First-principles data

compound, space group, system, method, result
tetragonal LaYMg4Cd2, No. 123, -, r2SCAN+D3(BJ), "near-Fermi-level density of states (DOS, window half-width ≈ 0.4 eV) 0.392 states/eV per atom; formation energy referenced to the P4/mmm phases of LaYCd6 and LaYMg6 17.81 meV atom⁻¹"
B2 CoGa, No. 221, "Ga-site Ca (Ca_Ga), 25% Ca", PBEsol+DMFT, maximum dynamically screened moment of a d shell in the paramagnetic state 0.124 μB; maximum short-time (τ = 0) d-shell moment 1.363 μB